r2SCAN predicts that PbHg₄Se₄Te (I4̄m2, No. 119) (using the CdHg₄Se₄Te cell parameters) has an average nearest-neighbor distance of 2.674 Å and an average of the 4 shortest interatomic distances from the Pb site of 2.884 Å.

HSE06 gives CaCu₂Zn₂ (I4/mmm, No. 139) a V/N of 18.2 A^3/atom.

PBEsol gives LiRuF6 (P312) (+2% biaxial strain in the (11-20) plane) a maximum atom-resolved spin moment of 1.718 μ_B, a strain energy of 1.687 meV per atom and an average of the two in-plane principal stresses (tension taken as positive) of 1.067 GPa.

HSE06+BSE predicts that CaBiO2Cl (Cmcm) has an Eb^exc of the direct-exciton ground state of 0.794 eV and a refractive index at 589 nm including excitonic effects of 2.192.

HSE06 predicts that Ba3CaFe2O9 (P-3m1) (remark: not the ground state) has a maximum zone-centre vibrational frequency of the computational cell of 709.7 cm^-1 and a maximum atom-resolved spin moment of 2.784 μ_B.

TM gives V₃Fe (Pm3̄n, No. 223) ((001) plane strained biaxially by -0.75%) a near-Fermi-level density of states (DOS, window half-width ≈ 0.2 eV) of 0.793 states/eV per atom, a strain energy of 1.925 meV per atom and an average of the two in-plane principal stresses (tension taken as positive) of -3.098 GPa.

CAM-B3LYP predicts that GST124 (GeSb₂Te₄) (R3m, No. 160) (+3% [112̄0] uniaxial strain) has a calculated minimum direct energy gap of 2.029 eV.

HSE06 gives GaScIn₂N₄ (Cm, No. 8) ((100) plane strained biaxially by +2%) a V/N of 11.8 A^3/atom.

MS-PBEl gives Os₆AlSi (P4/mmm, No. 123) a near-Fermi-level density of states (DOS, window half-width ≈ 0.2 eV) of 1.406 states/eV per atom.

PBEsol predicts that BaSiTe₃ (C2/m, No. 12) (remark: without LO-TO splitting) has a highest phonon wavenumber at q = 0 (without LO–TO splitting) of 381 cm^-1.

HISS gives HgHf₂Ti (P4/mmm, No. 123) a calculated band gap Eg of 0.00 eV.

HSE06 predicts that CsK₂AsO₄ (I4̄2m, No. 121) has a calculated band gap Eg of 5.31 eV.

PBEsol predicts that Ba4As2HBr (R-3m) (remark: without LO-TO splitting) has a highest phonon wavenumber at q = 0 (without LO–TO splitting) of 574 cm^-1.

LDA predicts that Ba2ScAuO4 (P4/mmm) has an effective mass of electrons of 1.20 m0.

PBEsol predicts that TiAuB (Cmcm, No. 63) (remark: without LO-TO splitting) has a highest phonon wavenumber at q = 0 (without LO–TO splitting) of 838 cm^-1.

PBEsol predicts that Ti₄ZnPd (Cmmm, No. 65) has a bulk modulus K of 137 GPa.

r2SCAN predicts that NaAgGa2Te4 (I-4) (-0.75% biaxial strain in the (001) plane) has a V/N of 32.3 A^3/atom.

r2SCAN predicts that lanthanum yttrium oxide (LaYO₃) (P3m1, No. 156) ((0001) in-plane biaxial strain of -2.25%, no out-of-plane cell relaxation) has a calculated band gap Eg of 4.63 eV.

PBEsol gives V₂TaCrNb₂C₆ (C2, No. 5) (remark: not the ground state) an average distance d_avg from Ta to the 6 nearest atoms of 2.176 Å and an average distance d_avg from Cr to the 6 nearest atoms of 2.112 Å.

r2SCAN predicts that Ca₂SnSe₂S (Imm2, No. 44) ((001) in-plane biaxial strain of +2.25%, no out-of-plane cell relaxation) has a strain energy of 10.08 meV per atom and an average of the two in-plane principal stresses (tension taken as positive) of 2.637 GPa.

r²SCAN0 gives AgBGeO₄ (I4̄, No. 82) a calculated minimum direct energy gap of 5.181 eV.

vdW-DF-C09 gives YAuZn2Ge (I4mm) an E_f of -0.53 eV/atom.

HSEsol gives TiNb₂Fe₂Pd (I4mm, No. 107) a near-Fermi-level density of states (DOS, window half-width ≈ 0.4 eV) of 0.481 states/eV per atom.

PBEsol on HSE06 bands with spin–orbit coupling predicts that InAlPAs (Pmm2, No. 25) ((010) plane strained biaxially by -2.4%) has a 300 K electron mobility averaged over x, y and z of 452.2 cm²/Vs, a directionally averaged electron mobility in the plane of the applied strain at T = 300 K of 503.6 cm²/Vs, an electron mobility perpendicular to the strained plane at 300 K of 349.4 cm²/Vs, a one-third of the trace of the hole mobility tensor at 300 K of 333.2 cm²/Vs, a μp (∥ strained plane, avg., 300 K) of 467.2 cm²/Vs and a hole mobility μh normal to the plane of strain at 300 K of 65.16 cm²/Vs.